DFT results

| Formula | Symmetry | Case | Theory | Remark | Result |
|---|---|---|---|---|---|
| TiAu2Zn2 | Cmcm | (001) slab, 8.6 Å thin film | PET-OMAD-S (machine-learned potential) | - | surface energy 1.39 J/m² |
| CuAgCdSiTe4 | C2 | - | r2SCAN meta-GGA | - | energy of mixing from Cu2CdSiTe4 and Ag2CdSiTe4 in the I-42m structure 0.415 meV/atom |
| CsRbSrSe2O8 | R3m | - | r2SCAN meta-GGA | doubtful: the cell and its end members may not have kept one structure | energy of mixing from Rb2SrSe2O8 and Cs2SrSe2O8 in the R-3m structure 4.116 meV/atom |
| AlVO4 | C2/m | - | DFT (PBEsol) | - | volume 10.6 Å³ per atom |
| Co2TeO3Cl2 | - | two-dimensional (2D) nanosheet | HSE06 hybrid DFT | - | electron affinity 4.94 eV |
| Ca4Cu3Zn | Pmm2 | neutral C_{i}, 32-atom simulation cell | MS0 | - | density of states within about 0.4 eV of the Fermi level 0.540 states/eV per atom |
| Na3BrI2 | I4/mmm | (110) slab, 15.7 Å thin film | WC | - | ionization potential 6.13 eV |
| mu-Nb7Fe6 | - | (10-11) slab, 8.4 Å thin film | r2SCAN meta-GGA | - | surface energy 2.66 J/m² |
| Y3AlN | Pm-3m | Ge_{Al}, sublattice concentration 1/7 | MS1 | doubtful: it includes the strain energy of another functional's geometry | substitution energy -0.27 eV |
| TaNbPt6 | Pmm2 | - | PET-OMat-S (machine-learned potential) | - | energy of mixing from TaPt3 and NbPt3 in the Pmmn structure -0.395 meV/atom |
| CsRbAg6Te4 | C2/m | - | DFT (PBEsol) | - | shear modulus (Hill average) 7.26 GPa; Young's modulus (Hill average) 18.17 GPa; Poisson's ratio (Hill average) 0.251; longitudinal speed of sound in a polycrystal 2.020 km/s; transverse speed of sound in a polycrystal 1.165 km/s; elastic Debye temperature 117.1 K |
| Mo4Cr5 | I4/mmm | neutral V_{Cr} (8-fold site), Mo-rich limit, 27-atom supercell | HSE06 hybrid DFT | doubtful: it includes the strain energy of another functional's geometry | defect formation energy 3.78 eV |
| Ge7Si2C3 | Cm | neutral V_{C} (site 3 of 3), 36-atom simulation cell | DFT (PBEsol) | - | density of states within about 0.4 eV of the Fermi level 0.147 states/eV per atom |
| SrCaSnPbTe4 | P2/m | - | DFT (PBEsol) | - | volume 33.2 Å³ per atom |
| Pt3Ag2 | I4/mmm | (110) slab, 7.8 Å thin film | r²SCAN+D3(BJ)+SOC | doubtful: it includes the strain energy of another functional's geometry | surface energy 2.04 J/m² |
| AgInBi | F-43m | (110) slab, 7.2 Å thin film | PET-OMAD-S (machine-learned potential) | - | surface energy 0.49 J/m² |
| LaYAgZn | F-43m | Ni_{Ag}, sublattice concentration 1/8 | BEEF-vdW | - | density of states within about 0.4 eV of the Fermi level 1.028 states/eV per atom |
| KSbO3 | Fd-3m | - | TM | - | calculated widest gap near the Fermi level 1.667 eV; calculated gap between filled and empty levels 1.667 eV |
| Y3PSe2 | P-3m1 | - | r2SCAN meta-GGA | - | energy of formation -2.05 eV per atom |
| Ti3Mo2Si3 | Amm2 | neutral Ti vacancy (8-fold site), 32-atom cell | DFT (PBEsol) | - | density of states within about 0.4 eV of the Fermi level 0.783 states/eV per atom |
| Mg3Zn5O8 | Fmm2 | Cu_{Mg} (site 2 of 2), sublattice concentration 1/6 | HSE06+D3(BJ) | - | calculated widest gap near the Fermi level 3.004 eV; calculated gap between filled and empty levels 3.004 eV; net spin moment of the cell 1 μB; largest spin moment on one atom 0.735 μB |
| AsP3 | P-1 | - | vdW-DF2 | - | bulk modulus 26 GPa |
| Ba2Pt3PdGa4 | C222 | neutral Pt_{Ga} (site 2 of 3), 30-atom supercell, referenced to the pure elements | PET-MAD-S 1.6 (machine-learned potential) | - | defect formation energy 0.57 eV |
| LaRhNiP2 | P4/nmm | (100) slab, 12.2 Å thin film | TM | - | calculated band gap 0.00 eV |